DFT results

formula  symmetry  functional  result
WMo2  P-3m1  r2SCAN  ⟨V_Bader⟩(W) 16.8 Å³; ⟨V_Bader⟩(Mo) 15.2 Å³
Rb3La3ZrTe8  R-3m  r2SCAN+rVV10  ⟨V_Bader⟩(Rb) 30.2 Å³; ⟨V_Bader⟩(La) 23.8 Å³; ⟨V_Bader⟩(Zr) 15.7 Å³; ⟨V_Bader⟩(Te) 51.5 Å³
RbCuMnS2  I-4m2  r2SCAN  ⟨V_Bader⟩(Rb) 26.4 Å³; ⟨V_Bader⟩(Cu) 13.6 Å³; ⟨V_Bader⟩(Mn) 12.3 Å³; ⟨V_Bader⟩(S) 27.4 Å³
La5CoIn2  Pbam  r2SCAN  ⟨V_Bader⟩(La) 28.3 Å³; ⟨V_Bader⟩(Co) 29.2 Å³; ⟨V_Bader⟩(In) 41.2 Å³
Tm4Ni13C4  Cmmm  r2SCAN  ⟨V_Bader⟩(Tm) 14.1 Å³; ⟨V_Bader⟩(Ni) 12.8 Å³; ⟨V_Bader⟩(C) 9.2 Å³
Li4Y3PuSe8  R-3m  r2SCAN  ⟨V_Bader⟩(Li) 4.1 Å³; ⟨V_Bader⟩(Y) 15.0 Å³; ⟨V_Bader⟩(Pu) 20.9 Å³; ⟨V_Bader⟩(Se) 36.7 Å³
C12H14N2O10U  P-1  r2SCAN+rVV10  ⟨V_Bader⟩(N) 15.7 Å³; ⟨V_Bader⟩(H) 3.8 Å³; ⟨V_Bader⟩(U) 14.6 Å³; ⟨V_Bader⟩(C) 9.3 Å³; ⟨V_Bader⟩(O) 17.2 Å³
Ta2BP  P63/mmc  r2SCAN  ⟨V_Bader⟩(Ta) 12.6 Å³; ⟨V_Bader⟩(B) 12.4 Å³; ⟨V_Bader⟩(P) 18.3 Å³
Zr3Ir2PdZn3  P-62m  r2SCAN  ⟨V_Bader⟩(Zr) 13.7 Å³; ⟨V_Bader⟩(Ir) 24.1 Å³; ⟨V_Bader⟩(Pd) 20.2 Å³; ⟨V_Bader⟩(Zn) 14.7 Å³
Cs2Te4O9  I-42d  r2SCAN  ⟨V_Bader⟩(Cs) 38.3 Å³; ⟨V_Bader⟩(Te) 18.6 Å³; ⟨V_Bader⟩(O) 16.5 Å³
AgSeO4  P-1  r2SCAN  ⟨V_Bader⟩(Ag) 18.3 Å³; ⟨V_Bader⟩(Se) 8.4 Å³; ⟨V_Bader⟩(O) 15.7 Å³
CrTa2O5N  Pmn21  r2SCAN+U  ⟨V_Bader⟩(Cr) 7.9 Å³; ⟨V_Bader⟩(Ta) 9.2 Å³; ⟨V_Bader⟩(O) 12.3 Å³; ⟨V_Bader⟩(N) 13.2 Å³
Ba3Al4  Immm  r2SCAN  ⟨V_Bader⟩(Ba) 33.9 Å³; ⟨V_Bader⟩(Al) 36.9 Å³
CaLaNi2Pt6B2  Cmmm  r2SCAN  ⟨V_Bader⟩(Ca) 12.1 Å³; ⟨V_Bader⟩(La) 20.8 Å³; ⟨V_Bader⟩(Ni) 12.6 Å³; ⟨V_Bader⟩(Pt) 19.2 Å³; ⟨V_Bader⟩(B) 6.4 Å³
SrY2PtO6  P21/c  r2SCAN  ⟨V_Bader⟩(Sr) 16.4 Å³; ⟨V_Bader⟩(Y) 13.1 Å³; ⟨V_Bader⟩(Pt) 12.8 Å³; ⟨V_Bader⟩(O) 13.7 Å³
Ba5Ru2O10  P63/mmc  r2SCAN  ⟨V_Bader⟩(Ba) 23.2 Å³; ⟨V_Bader⟩(Ru) 9.7 Å³; ⟨V_Bader⟩(O) 14.1 Å³